We ran ωB97X-D3(BJ) on gaseous Ge(OEt)⁻ (triplet, anion of: ethoxogermanium) and found that its Hirshfeld charge on the Ge atom is -0.53 e, its Hirshfeld charge on the ethoxo ligand is -0.47 e, its Hirshfeld spin population on the Ge atom is 1.78 and its Hirshfeld spin population on the ethoxo ligand is 0.22. We ran ωB97X-D3(BJ) on gaseous GeHMeCl⁻ (singlet, anion of: chlorohydrido(methyl)germanium) and found that its Hirshfeld charge on the Ge atom is -0.15 e, its Hirshfeld charge on the lone H on the central Ge is -0.16 e, its Hirshfeld charge on the methyl ligand is -0.28 e and its Hirshfeld charge on the Cl atom is -0.41 e. We ran ωB97X-D3(BJ) on gaseous GeH2(py)⁻ (doublet, anion of: dihydrido(pyridine)germanium) and found that its Hirshfeld charge on the Ge atom is -0.16 e, its Hirshfeld charge on each lone H on the central Ge is -0.16 e, its Hirshfeld charge on the pyridine ligand is -0.53 e, its Hirshfeld spin population on the Ge atom is 0.01, its Hirshfeld spin population on each lone H on the central Ge is 0.01 and its Hirshfeld spin population on the pyridine ligand is 0.98. When gaseous GeHCl2 (name: dichlorogermyl radical) is calculated with ωB97X-D3(BJ), the Hirshfeld charge on the Ge atom is 0.33 e, the Hirshfeld charge on the H atom is -0.03 e, the Hirshfeld charge on each Cl atom is -0.15 e, the Hirshfeld spin population on the Ge atom is 0.66, the Hirshfeld spin population on the H atom is 0.11 and the Hirshfeld spin population on each Cl atom is 0.11. When gaseous GeI4⁺ (doublet, rearranged, cation of: germanium tetraiodide) is calculated with ωB97X-D3(BJ), the Hirshfeld charge on the Ge atom is 0.25 e, the least positive Hirshfeld charge on one I atom is 0.12 e, the most positive Hirshfeld charge on one I atom is 0.25 e, the Hirshfeld spin population on the Ge atom is 0.01, the lowest Hirshfeld spin population on one I atom is -0.01 and the highest Hirshfeld spin population on one I atom is 0.50. When gaseous Ge(vinyl)⁺ (singlet, cation of: vinylgermanium) is calculated with ωB97X-D3(BJ), the Hirshfeld charge on the Ge atom is 0.79 e and the Hirshfeld charge on the vinyl ligand is 0.21 e. When gaseous GeCl2(C2H4)⁺ (doublet, cation of: dichloro(ethylene)germanium) is calculated with ωB97X-D3(BJ), the Hirshfeld charge on the Ge atom is 0.54 e, the Hirshfeld charge on each Cl atom is 0.00 e, the Hirshfeld charge on the ethylene ligand is 0.46 e, the Hirshfeld spin population on the Ge atom is 0.48, the Hirshfeld spin population on each Cl atom is 0.14 and the Hirshfeld spin population on the ethylene ligand is 0.24. When gaseous GeCl3(NHtBu)⁺ (doublet, cation of: (tert-butylamino)trichlorogermane) is calculated with ωB97X-D3(BJ) (remark: the ion is at best metastable), the Hirshfeld charge on the Ge atom is 0.50 e, the Hirshfeld charge on each Cl atom is -0.02 e, the Hirshfeld charge on the tert-butylamido ligand is 0.57 e, the Hirshfeld spin population on the Ge atom is 0.03, the Hirshfeld spin population on each Cl atom is 0.01 and the Hirshfeld spin population on the tert-butylamido ligand is 0.94. When gaseous GeF4(NHMe2)⁺ (doublet, in loosely held pieces, cation of: (dimethylamine)tetrafluorogermanium) is calculated with ωB97X-D3(BJ), the Hirshfeld charge on the Ge atom is 0.80 e, the least positive Hirshfeld charge on one F atom is -0.19 e, the most positive Hirshfeld charge on one F atom is -0.17 e, the Hirshfeld spin population on the Ge atom is 0.00 and the Hirshfeld spin population on each F atom is 0.00. We ran ωB97X-D3(BJ) on gaseous GeCl(NMe2)2 (name: chlorobis(dimethylamido)germanium) and found that its Hirshfeld charge on the Ge atom is 0.36 e, its Hirshfeld charge on the Cl atom is -0.21 e, its least positive Hirshfeld charge on one dimethylamido ligand is -0.11 e, its most positive Hirshfeld charge on one dimethylamido ligand is -0.04 e, its Hirshfeld spin population on the Ge atom is 0.55 and its Hirshfeld spin population on the Cl atom is 0.10. When gaseous Ge(dmamp)⁺ (singlet, cation of: (1-dimethylamino-2-methyl-2-propoxo)germanium) is calculated with ωB97X-D3(BJ), the Hirshfeld charge on the Ge atom is 0.56 e and the Hirshfeld charge on the 1-dimethylamino-2-methyl-2-propoxo ligand is 0.44 e. We ran ωB97X-D3(BJ) on gaseous GeCl3(OiPr)⁺ (doublet, cation of: trichloro(isopropoxy)germane) (remark: the ion is at best metastable) and found that its Hirshfeld charge on the Ge atom is 0.52 e, its least positive Hirshfeld charge on one Cl atom is -0.02 e, its most positive Hirshfeld charge on one Cl atom is -0.01 e, its Hirshfeld charge on the isopropoxo ligand is 0.52 e, its Hirshfeld spin population on the Ge atom is 0.01 and its lowest Hirshfeld spin population on one Cl atom is 0.00.